Computed values

α-AlF3(01-12) with one extra AlF3 formula unit, reaction Al(CO)* + 3 F* → AlF3(CO)(g) at the added Al atom (originally bonded to 5 F), 1.92 nm² surface cell by ωB97M-V//r2SCAN+rVV10 (remark: not checked against measurements; a state may be metastable) -> desorption energy of the etch product 2.57 eV
amorphous HfF4, reaction Hf(Me2amd)* + 3 F* → Hf vacancy + HfF3(Me2amd)(g) (Me2amd = N,N'-dimethylacetamidinate) at a top Hf atom (originally bonded to 6 F), 1.39 nm² cell by r2SCAN+rVV10 (remark: not checked against measurements; one site of one small amorphous model) -> desorption energy of the etch product 3.74 eV
fluorinated α-Al2O3(0001), with 10.2 F per nm², reaction Al(Me2amd)2* + F* → Al vacancy + AlF(Me2amd)2(g) (Me2amd = N,N'-dimethylacetamidinate) at a top Al atom (originally bonded to 3 F and 3 O), in a rebuilt form of the surface, 1.37 nm² cell by RPBE//r2SCAN+rVV10 (remark: not checked against measurements; the starting site has a lower form; the surface has many rebuilt forms, and lower ones may exist) -> desorption energy of the etch product 2.40 eV
amorphous HfO2 with 6.7 F per nm², reaction Hf(NMe2)2* + 2 F* → Hf vacancy + HfF2(NMe2)2(g) at a top Hf atom (originally bonded to 5 F and 1 O), 1.19 nm² cell by rev-vdW-DF2//r2SCAN+rVV10 (remark: not checked against measurements; one patch of a glass that a learned potential made; the surface is metastable, as it has a lower form) -> desorption energy of the etch product 4.08 eV
β-ZrF4(-111) surface, reaction Zr(CH3)2* + 2 F* → Zr vacancy + ZrF2(CH3)2(g) at a top Zr atom (originally bonded to 6 F), 1.80 nm² surface cell by HSE06-D3(BJ)//r2SCAN+rVV10 (remark: not checked against measurements) -> desorption energy of the etch product 2.01 eV
SrF2(111) slab, reaction SrH2* → Sr vacancy + SrH2(g) at a top Sr atom (originally bonded to 7 F), 1.29 nm² surface cell by r2SCAN+rVV10 (remark: not checked against measurements) -> desorption energy of the etch product 6.41 eV
LaCl3(10-10) slab, reaction La(TMEDA)* + 3 Cl* → La vacancy + LaCl3(TMEDA)(g) (TMEDA = tetramethylethylenediamine) at a top La atom (originally bonded to 8 Cl), 1.96 nm² surface cell by r2SCAN+rVV10 (remark: not checked against measurements; a state may be metastable) -> desorption energy of the etch product 3.91 eV
fluorinated β-Ga2O3(010), with 11.6 F per nm², reaction GaCl* + 2 F* → Ga vacancy + GaF2Cl(g) at a top Ga atom (originally bonded to 3 F and 2 O), 1.37 nm² cell by ωB97M-V//r2SCAN+rVV10 (remark: not checked against measurements; the surface is metastable, as it has a lower form) -> desorption energy of the etch product 4.86 eV
GaF3(01-12), fivefold site, reaction Ga(PMe3)* + 3 F* → Ga vacancy + GaF3(PMe3)(g) at a top Ga atom (originally bonded to 5 F), 2.01 nm² surface cell by RPBE//r2SCAN+rVV10 (remark: not checked against measurements) -> desorption energy of the etch product 2.13 eV
MgCl2(10-14), reaction Mg(CH3CN)* + 2 Cl* → Mg vacancy + MgCl2(CH3CN)(g) at a top Mg atom (originally bonded to 5 Cl), 1.56 nm² cell by r2SCAN+rVV10 (remark: not checked against measurements) -> desorption energy of the etch product 3.16 eV
CoCl2(10-14) slab, reaction Co(TMEDA)* + 2 Cl* → Co vacancy + CoCl2(TMEDA)(g) (TMEDA = tetramethylethylenediamine) at a top Co atom (originally bonded to 5 Cl), 1.49 nm² surface cell by r2SCAN+rVV10 (remark: not checked against measurements) -> desorption energy of the etch product 2.13 eV
surface-fluorinated bixbyite In2O3(111) (F coverage: 3.4 atoms/nm²), reaction InH* + 2 F* → In vacancy + InHF2(g) at a top In atom (originally bonded to 3 O and 3 F), 1.78 nm² surface cell by r2SCAN+rVV10 (remark: not checked against measurements; a state may be metastable) -> desorption energy of the etch product 5.07 eV
ScF3(100), fivefold site, reaction Sc(HCOO)* + 2 F* → Sc vacancy + ScF2(HCOO)(g) at a top Sc atom (originally bonded to 5 F), 1.62 nm² surface cell by rev-vdW-DF2//r2SCAN+rVV10 (remark: not checked against measurements; the vacancy's form may be peculiar to r2SCAN+rVV10) -> desorption energy of the etch product 5.35 eV
LaF3(0001) slab, reaction La(Me2amd)2* + F* → La vacancy + LaF(Me2amd)2(g) (Me2amd = N,N'-dimethylacetamidinate) at a top La atom (originally bonded to 9 F), 1.33 nm² surface cell by rev-vdW-DF2//r2SCAN+rVV10 (remark: not checked against measurements; a state may be metastable) -> desorption energy of the etch product 4.59 eV
bare (111) facet of bixbyite-structured Y2O3, reaction YCl3(PMe3)* + 3 H* (on O) → Y vacancy holding 3 H + YCl3(PMe3)(g) at a top Y atom (originally bonded to 5 O), 1.94 nm² surface cell by RPBE//r2SCAN+rVV10 (remark: not checked against measurements; a state may be metastable) -> desorption energy of the etch product 3.68 eV
β-ZrF4(100) with one added ZrF4 unit, reaction ZrCl3* + F* → ZrFCl3(g) at the added Zr atom (originally bonded to 6 F), 1.54 nm² cell by rev-vdW-DF2//r2SCAN+rVV10 (remark: not checked against measurements) -> desorption energy of the etch product 1.18 eV
fluorinated wurtzite ZnO(10-10), with 11.9 F per nm², reaction Zn(tfac)2* → Zn vacancy + Zn(tfac)2(g) (tfac = trifluoroacetylacetonate) at a top Zn atom (originally bonded to 4 F and 1 O), 1.34 nm² cell by rev-vdW-DF2//r2SCAN+rVV10 (remark: not checked against measurements; the surface is metastable, as it has a lower form) -> desorption energy of the etch product 1.83 eV
NiCl2(10-14) slab, reaction NiH2* → Ni vacancy + NiH2(g) at a top Ni atom (originally bonded to 5 Cl), 1.44 nm² surface cell by HSE06-D3(BJ)//r2SCAN+rVV10 (remark: not checked against measurements; another spin state is close in energy; includes a rearrangement of the surface) -> desorption energy of the etch product 2.87 eV
fluorinated monoclinic ZrO2(-111) surface at a F coverage of 18.0 nm⁻², reaction ZrBr* + 3 F* → Zr vacancy + ZrF3Br(g) at a top Zr atom (originally bonded to already come out onto the surface, 6.4 Å from its site, and has 6 F), reconstructed surface, 1.33 nm² cell by rev-vdW-DF2//r2SCAN+rVV10 (remark: not checked against measurements; a state may be metastable; the surface has many rebuilt forms, and lower ones may exist; the surface is metastable, as it has a lower form) -> desorption energy of the etch product 1.98 eV
Cu(111) with an adatom, reaction Cu(hfac)2* → Cu(hfac)2(g) at the added Cu atom (originally bonded to 3 Cu), 1.37 nm² cell by r2SCAN+rVV10 (remark: not checked against measurements; a state may be metastable; crowded by its periodic images) -> desorption energy of the etch product 2.14 eV
fluorinated monoclinic ZrO2(-111), with 18.0 F per nm², reaction ZrI4* → Zr vacancy + ZrI4(g) at a top Zr atom (originally bonded to already come out onto the surface, 6.4 Å from its site, and has 6 F), in a rebuilt form of the surface, 1.33 nm² cell by r2SCAN+rVV10 (remark: not checked against measurements; a state may be metastable; includes a rearrangement of the surface; the surface has many rebuilt forms, and lower ones may exist; the surface is metastable, as it has a lower form) -> desorption energy of the etch product 2.08 eV
(100)-oriented δ-ZnCl2 surface, reaction Zn(NMe3)2* + 2 Cl* → Zn vacancy + ZnCl2(NMe3)2(g) at a top Zn atom (originally bonded to 4 Cl), 1.82 nm² surface cell by ωB97M-V//r2SCAN+rVV10 (remark: not checked against measurements; a state may be metastable; includes a rearrangement of the surface) -> desorption energy of the etch product 1.75 eV
clean MgO(100), reaction Mg(HCOO)2* + 2 H* (on O) → Mg vacancy holding 2 H + Mg(HCOO)2(g) at a top Mg atom (originally bonded to 5 O), 1.41 nm² surface cell by ωB97M-V//r2SCAN+rVV10 (remark: not checked against measurements; a state may be metastable) -> desorption energy of the etch product 3.09 eV
FeCl2(10-14) slab, reaction Fe(acac)2* → Fe vacancy + Fe(acac)2(g) at a top Fe atom (originally bonded to 5 Cl), 1.50 nm² surface cell by r2SCAN+rVV10 (remark: not checked against measurements; includes a rearrangement of the surface; the vacancy's form may be peculiar to r2SCAN+rVV10) -> desorption energy of the etch product 1.71 eV